Computed values

Compound & Space group & Functional & Theoretical density [g/cm³] & Energy relative to the most stable decomposition products [meV atom⁻¹] & Cohesion energy [eV/atom] \\
\hline
BiCu2InTe4 & Pnma & r2SCAN+rVV10 & 6.69 & 33 & 3.16 \\
LaMg$_2$AsS$_5$ & C2 & r2SCAN+rVV10 & 3.77 & 45 & 4.40 \\